interstitial H in amorphous In-Ga-Zn oxide (In:Ga:Zn = 3:1:2), 168-atom sample no. 7, Fermi level at the conduction band minimum, against ½H2
functional: HSE06 (relaxed in HSE06)
remark: a learned potential made the glass; the activation energy is too high, to judge by measurements
lowest formation energy plus long-range migration barrier (charge +1): 0.09 eV